First-principles data

| Compound | Symmetry | Case | Method | Remark | Result |
|---|---|---|---|---|---|
| silicon-doped HfO2 in the polar Pca2_1 phase, Si on 6.25% of cation sites | - | (001) film at 0% biaxial strain, one quasi-random Hf30Si2O64 cell | r2SCAN+rVV10 | not checked against measurements | orientationally averaged static dielectric constant, clamped cell 23.4; out-of-plane static dielectric constant at fixed strain 25.9; orientationally averaged ε∞ 4.64; εa at fixed strain (static, long axis) 18.4; strain-clamped static dielectric constant εbb 26.0; static dielectric constant parallel to the polarization axis c at constant strain 25.9 |
| F_i in a-In-Ga-Zn-O (In:Ga:Zn = 5:1:3) | - | at a site where it rests at charge -1 as a fluoride ion, with F bonded to Ga at 1.99 Å, In at 2.21 Å, Fermi level at the conduction band minimum, against ½F2 | DD-PBE0 | a learned potential made the glass; not checked against measurements; one site in one model | E^f (q = -1) -3.14 eV |
| Al | #225 | in tension along [211], other stresses relaxed | r2SCAN | - | true stress at 1% elongation 1.11 GPa; true stress at 2.5% elongation 2.62 GPa; true stress at 5% elongation 4.83 GPa; true stress at 7.5% elongation 6.60 GPa; true stress at 10% elongation 7.86 GPa; true stress at 12.5% elongation 8.78 GPa |
| amorphous In-Zn oxide (In:Zn = 1:2) | - | Zn atom (neighbours O at 1.96, 1.99, 2.01 and 2.09 Å; nearest metal Zn at 3.03 Å), defect-free, quenched sample 1 | r2SCAN | not checked against measurements; a learned potential made the glass | initial-state Zn 1s core-level shift (CLS) from the mean Zn binding energy in the defect-free film 0.04 eV |
| beta-Si3N4 | - | As at the Si position (AsSi), charge -2, spin 1/2, about C1 symmetry, nucleus: As with 2 N at 1.88 to 1.91 Å, part of the defect and with the most spin | HSE06 | this charge is never the stable one; the isotropic part lacks core polarization; in a test radical the isotropic part was over 25% off the all-electron value | isotropic hyperfine coupling to arsenic-75 126 MHz; ⁷⁵As anisotropic hyperfine constant b (A∥ = a + 2b) 248 MHz |
| gas-phase reaction GaCl3(thf) → GaCl3 + THF | - | thf: tetrahydrofuran | a collision-limit estimate on PBE0-D3(BJ) | not checked against measurements | log10 of an upper bound on the high-pressure rate constant in s⁻¹ at 200 °C 6.1; log10 of an upper bound on the high-pressure rate constant in s⁻¹ at 300 °C 8.2; log10 of an upper bound on the high-pressure rate constant in s⁻¹ at 400 °C 9.7 |
| corundum (Al2O3) | - | Rh at the Al position (RhAl), net spin 0 μB at charge 0 and 1 μB at charge -1 | HSE06 | such values missed their lab check | PL FWHM (0 K, electron capture, initial charge 0) 0.84 eV; full width at half maximum of the emission band at 0 K for hole capture at charge -1 0.78 eV |
| attack of aqueous HF on Si(GeH3)3–H (molecular model of SiGe) with Si–H bond rupture | - | 3 further explicit waters, etchant at 1 mol/L, associative path | PBE0-D3(BJ)/SMD//B3LYP-D4 | this method missed its lab check; the change with temperature is unreliable | log10 of the Eyring rate constant per bond (s⁻¹) at 80 °C and 1 M etchant -1.1 |
| Pt(MeCp)Me3 adsorbed on bare MgO(100) | - | coverage 0.71 per nm², intact | r2SCAN+rVV10 | not checked against measurements | ΔE_ads (negative means binding) -0.73 eV |
| amorphous HfO2 on an amorphous SiO2 substrate | - | O atom (bonded to 1 H at 0.97 Å and 3 Hf at 2.15 to 2.33 Å; bonded to the added H; 4.4 Å into the amorphous HfO2 from the interface) at interstitial H (charge +1; 4.6 Å into the amorphous HfO2 from the interface) in a stack | HSE06 ΔSCF | atoms' shifts narrowly missed their lab check; one small model of the interface | O 1s CLS vs. the same atom with the defect absent 2.55 eV |
| 0.5 ML O(3-fold hollow)/Mo(110)-(2×1) | - | Ta atom (in C8H24N4Ta; bonded to 4 N, and to 2 O of the surface) of reacted Ta(NMe2)5 (split into C8H24N4Ta (on Mo and O) and C2H6N (on Mo)), coverage 0.89 per nm² | r2SCAN ΔSCF on r2SCAN+rVV10 geometries | its lab check passed, but had no case like this; its calibration, in a metal, may not carry over; other products may be lower; less sure for a transition metal in a compound | Ta 4f7/2 core-level binding energy (CLBE, Fermi-level reference, aligned to one measured peak) 25.25 eV |
| dissociative electron capture by gaseous Si3Cl8 to form the Si(SiCl3)Cl2⁻ anion and neutral SiCl3 | - | parent molecule: octachlorotrisilane | r2SCAN-D4//ωB97X-D3(BJ) | not checked against measurements | thermodynamic energy threshold E_thr at 0 K 0.01 eV |
| rutile TiO2 with 2 La for Ti and 2 interstitial Li in 8 formula units | - | lowest arrangement found, stress-free, space group Ima2, the ideal rutile cell's axes a ≤ b | LDA | not checked against measurements; undoped rutile TiO2 comes out much too soft; includes local shifts around the defects | avg. Ti polar shift ∥ a 0.000 Å; average Ti polar off-centering along b 0.000 Å; mean Ti polar displacement along the c axis 0.254 Å |
| Y–Si co-doped polar o-phase HfO2 (Pca2_1) with Y on 6.25% and Si on 3.12% of cation sites, compensated by vacancies on 1.56% of O sites | - | stress-free, one quasi-random Hf29Y2SiO63 cell, uniform polarization reversal with oxygen crossing the cation planes, through Pbcm | HSE06 on r2SCAN+rVV10 geometries | not checked against measurements | polarization switching barrier 179.6 meV per formula unit |
| dissociation of adsorbed C2H2 into 2 adsorbed CH on the Si-terminated NiSi2(111) surface | - | - | harmonic transition-state theory on optB88-vdW//rev-vdW-DF2 | the same calculation in rev-vdW-DF2 missed its lab check on barriers; a much lower path may exist | log10(k1/s⁻¹), forward step, T = 200 °C -7.6; log10(k1/s⁻¹), forward step, T = 300 °C -3.9; log10(k1/s⁻¹), forward step, T = 400 °C -1.3; log10 of the site-normalized backward rate constant in s⁻¹ at unit coverages, 300 °C 4.5; log10 of the reactive sticking probability at 300 °C -5.5 |
| gas-phase reaction MoI4 → MoI3 + I | - | - | a collision-limit estimate on ωB97M-V//PBE0-D3(BJ) | not checked against measurements; unsure, as CCSD(T) disagrees | log10 of an upper bound on the high-pressure rate constant in s⁻¹ at 200 °C -3.7; log10 of an upper bound on the high-pressure rate constant in s⁻¹ at 300 °C 0.0; log10 of an upper bound on the high-pressure rate constant in s⁻¹ at 400 °C 2.6 |
| φ-AgIn2 | - | r2SCAN structure | PBEsol + Boltzmann transport with a constant relaxation time | the same calculation in r2SCAN missed its lab check on Hall coefficients for a constant mean free path; the mean Hall coefficient's sign depends on the scattering that is assumed | ordinary Hall coefficient R0 at 295 K in a weak field parallel to a (negative for electron-like carriers) -0.445 ×10⁻¹⁰ m³/C; low-field ordinary RH (295 K, H ∥ c) -1.13 ×10⁻¹⁰ m³/C; 295 K ordinary Hall coeff. (low field, avg. over directions, − for electrons, + for holes) -0.672 ×10⁻¹⁰ m³/C |
| adsorbate-free Cu(111) | - | band of the bend of NH bonded to C and two Cu (the highest in wavenumber of 4 such; one mode per cell) at the reacting site after the step aniline → NHPh* + H* (aniline dissociates at a bond to H), 0.9 nm² cell | rev-vdW-DF2 | such values missed their lab check in r2SCAN+rVV10; the product may have lower forms | wave number (harmonic) 1181 1/cm |
| amorphous HfO2 with 6.7 OH per nm² | - | reaction [C6H6N]* + HfCp(NMe2)3 → NMe2* + [C6H6N]Hf(C5H5)(NMe2)2 (HfCp(NMe2)3 = (cyclopentadienyl)tris(dimethylamido)hafnium) at a full inhibitor layer of aniline (bound by aniline + OH* → C6H6N* + H2O; 4.2 per nm²), 1.19 nm² cell, gas at 10 Pa | transition-state theory on HSE06-D3(BJ)//r2SCAN+rVV10 | not checked against measurements; from a constrained structure, not a true saddle; one patch of a glass that a learned potential made; the final products' energy is unknown; with estimated vibrations | log10 of the site-normalised net rate (s⁻¹) at 150 °C, parallel reactions not considered -42.6; log10 of the site-normalised net rate (s⁻¹) at 250 °C, parallel reactions not considered -35.8; log10 of the site-normalised net rate (s⁻¹) at 350 °C, parallel reactions not considered -31.2 |
| elementary step RuCl(CO)* + * → Ru(CO)* + Cl* on RuAl(100) with Al termination | - | - | RPBE//rev-vdW-DF2 | - | activation energy from the adsorbed reactant 0.27 eV |
| low-density a-InGaZnO4 (ρ = 4.75 g/cm³) | - | O atom (neighbours Zn at 1.96 Å (which has 4 O), Zn at 2.03 Å (4 O), In at 2.08 Å (3 O), Zn at 2.22 Å (5 O); 3.09 Å from the defect) at an O vacancy holding one H (charge +1; as H on metal; the missing O was bonded to 1 In, 1 Ga and 1 Zn; nearest metals In at 2.0 Å, Zn at 2.0 Å, Ga at 3.4 Å, In at 3.6 Å and Zn at 4.1 Å) | LAK on r2SCAN geometries | such values missed their lab check; a learned potential made the glass; the sign means little, as η is near 1 | ¹⁷O quadrupolar coupling constant C_Q -2.50 MHz; quadrupolar asymmetry 0.98 |
| In2O3 (cubic, Ia-3) with 6.25% Sc occupancy of the In sublattice (1.9×10²¹ cm⁻³) | - | periodic array of neutral dopants, site beside 6 O, at the undoped r2SCAN lattice, site symmetry 2, no spin-orbit coupling | HSE06 on r2SCAN geometries | not checked against measurements; another form is close in energy, and other methods may prefer it | VBM shift upon doping, with host-core alignment 0.003 eV; unfolded spectral weight of the valence band maximum 92 %; Sc character of the VBM 0.1 %; ΔE_CBM (doped minus undoped, host cores aligned) 0.190 eV; Bloch character retained by the conduction band edge 97 %; proportion of the CBM wavefunction residing on Sc 1.2 % |
| GaAs (F-43m) with C on 1.56% of the As sites (3.4×10²⁰ cm⁻³) | - | periodic array of neutral dopants, at the undoped r2SCAN lattice, no spin-orbit coupling | TASK on r2SCAN geometries | not checked against measurements | Fermi energy measured down from the top of the valence band in the dopant-free host with as many holes and a uniform neutralizing background 0.151 eV |
| Be–Sb pair (neutral atoms, isolated) | - | lowest electronic state found, head-on collision, by centre-of-mass energy | scalar-relativistic r2SCAN | not checked against measurements | minimum interatomic separation R_min in a collision at 1000 eV 0.3717 Å; minimum interatomic separation R_min in a collision at 3000 eV 0.2317 Å |